Computed values

We ran r2SCAN meta-GGA on the F–Al complex (F_O–Al_Ti) in rutile (TiO2) (charge 0) (remark: such values missed their lab check, which had only other elements) and found that its initial-state chemical shift of the titanium 2p binding energy for one atom 2.5 Å from the centre of the defect, referenced to the perfect lattice is -0.05 eV, its initial-state chemical shift of the titanium 2p binding energy for one atom 2.9 Å from the centre of the defect, referenced to the perfect lattice is -0.15 eV and its initial-state chemical shift of the titanium 2p binding energy for one atom 3.7 Å from the centre of the defect, referenced to the perfect lattice is 0.01 eV.